DFT-r2SCAN gives KNaRuF6 in P-31c an electrons per atom (filled shells, K 3p) of 6.0, a band centre from the valence band top (filled shells, K 3p) of -12.19 eV, an electrons per atom (filled shells, Ru 4d) of 5.6, a band centre from the valence band top (filled shells, Ru 4d) of -4.14 eV, an electrons per atom (filled shells, F 2p) of 5.6 and a band centre from the valence band top (filled shells, F 2p) of -4.76 eV.